DFT results

| Formula | Space group | Case | Functional | Remark | Result |
|---|---|---|---|---|---|
| near-interfacial V_O in an amorphous Hf0.5Zr0.5O2/SiO2 bilayer, both layers amorphous | - | 0.3 Å into the amorphous Hf0.5Zr0.5O2 from interface 1, total charge +2, reaction: H in the O vacancy + H on a nearby anion → the vacancy + H2 | HSE06 + transition-state theory with a kT/h prefactor | one path at one site in one model; may include a change elsewhere in the stack; not checked against measurements | order of magnitude, log10(k/s⁻¹), of the forward rate with zero-point vibrational energy correction at 125 °C -11.4; order of magnitude, log10(k/s⁻¹), of the forward rate with zero-point vibrational energy correction at 400 °C -1.2; common logarithm of the zero-point-corrected back-reaction rate in s⁻¹ at 125 °C -8.6; common logarithm of the zero-point-corrected back-reaction rate in s⁻¹ at 400 °C 0.4 |
| CH2C(O)CHC(CH2)O adsorbed on Al/Ru-terminated RuAl(110) | - | - | rev-vdW-DF2 | - | net Bader charge of the adsorbate -1.85 e; ΔWF on adsorption, 1.01 nm² per adsorbate -0.53 eV; highest harmonic vibrational frequency of the adsorbate 3116 cm^-1 |
| hydroxylated bixbyite In2O3(111) substrate with 3.4 × 10¹⁴ bridging OH groups/cm² | - | surface O atom (bonded to In, and to Ta of the adsorbate; 0.3 Å above the adsorbate-free surface's top heavy atom) beside the adsorbed product of the step O-H* + Ta(NMe2)5 → O-Ta(NMe2)4* + HNMe2, coverage 0.56 per nm² | PBEsol ΔSCF on r2SCAN+rVV10 geometries | its lab check passed, but had no case like this; the product may have lower forms | BE(O 1s) relative to E_vac of the surface prior to adsorption (single-line experimental calibration) 534.56 eV; O 1s CLS relative to the substrate component 0.50 eV |
| wurtzite ZnO | P63mc | Cu on Zn's site, charge +1, 2 unpaired electrons, no free-carrier scattering, 1e20 defects/cm³, averaged over directions | r2SCAN + T-matrix and Boltzmann transport | this method missed its lab check on dopants that give free carriers; the defect's scattering is probably a little low; leaves out scattering by the defect's spin or reorientation; the change in the bonds probably reaches beyond the atoms calculated; sensitive to a small gap between the defect's levels | LTC at 300 K with a 20 nm boundary MFP 10.0 W/m-K; LTC at 300 K with a 100 nm boundary MFP 18.9 W/m-K; LTC at 300 K with a 1000 nm boundary MFP 29.6 W/m-K |
| rhombohedral AlLaO3 | - | Mg-Si pair (Mg_Al–Si_Al), in its lowest form at each charge | HSE06 | rough, as the host's stress is far from linear; not checked against measurements | charge-state +1 relaxation volume, Fermi level pinned to the valence band edge 3.1 Å3; trace of the relaxation volume tensor for q = +1, EF at the CBM 1.6 Å3 |
| BP (space group F-43m) doped with 6.7×10²⁰ cm⁻³ S occupying 1.56% of the P sublattice | - | periodic array of neutral dopants, at the undoped r2SCAN lattice, no spin-orbit coupling | r2SCAN | not checked against measurements | rigid-band Fermi level above the CBM of the pristine host at the same electron density 0.193 eV; density of states at EF with the host bands unperturbed and EF shifted to give the same electron concentration 5.2e+21 per eV per cm³ |
| zinc-blende GaP | F-43m | O on P's site, charge -1, Cs symmetry, local vibrational mode: the only one | PBEsol at r2SCAN's lattice | - | harmonic vibrational frequency (64-site supercell, single k-point) 516 cm^-1 |
| Rh(acac)(CO)2* on Rh(211) with 7.9 O per nm² preadsorbed | - | 1.78 nm² cell, acac: acetylacetonate | optB88-vdW//rev-vdW-DF2 | the same calculation in rev-vdW-DF2 missed its lab check on clean surfaces; the surface itself rearranges; an adsorbed state may be short-lived; it binds differently on the clean surface | adsorption energy relative to that on the clean surface (positive = destabilized) 2.22 eV |